{"compound": "Q³ α-cristobalite SiO2(101) surface (4.9 SiOH nm⁻²)", "system": "band of the O-H stretch of weakly hydrogen-bonded OH bonded to Si (the higher in wavenumber of 2 such; 2 modes per cell) at the reacting site before the step O-H* + InMe3 → O-InMe2* + CH4, cell area 1.6 nm²", "method": "r2SCAN+rVV10", "mean length of the stretching bonds [Å]": 0.964, "Cartesian force constant between the bond's two atoms (along the bond) [eV/Å²]": 48.9, "hydrogen-bond length from H to O [Å]": 2.55}